Computed values

Within HSE06 hybrid DFT, Cd_{Ga} in orthorhombic Ga2Se3 in Imm2, No. 44 (1/18 substitution) is found to have a ΔE_sub of 0.99 eV.
Cd_{Al} (site 4 of 4) in Al7N2As5 in Cm, No. 8 (1/14 substitution) was studied in PET-OMat-S (machine-learned potential), where its ΔE_sub equals 1.56 eV.